Task: estimate the r²SCAN-L result for tetragonal AgCo₃Ru₂ [P4/mmm] (remark: doubtful).
Answer: volume 13.0 Å³ per atom

Q: What does HISS give for tetragonal ZrSc₄Mg [P4/mmm]?
A: The volume is 24.5 Å³ per atom.

Q: What does GGA-PBEsol give for TiRh5 [Cmmm] (-2% uniaxial strain along [001])?
A: The volume is 13.6 Å³ per atom.

Task: estimate the r²SCAN result for monoclinic ordered Ga₀.₅Al₀.₅BN₂ [Pm] (-1.5% (010) biaxial strain).
Answer: volume 8.0 Å³ per atom

Q: What does DFT-LDA give for trigonal SnI₂ (stannous iodide) [P3m1]?
A: The volume is 38.2 Å³ per atom.

Task: estimate the GGA-PBEsol result for Cu2Hg2Ga2TeS5 [P1].
Answer: volume 21.8 Å³ per atom

Task: estimate the DFT-LDA result for tetragonal GaBiAg₂Te₄ [I4̄].
Answer: volume 32.3 Å³ per atom

Q: What does rVV10 give for rhombohedral GeGa₂Te₄ [R3̄m]?
A: The volume is 28.6 Å³ per atom.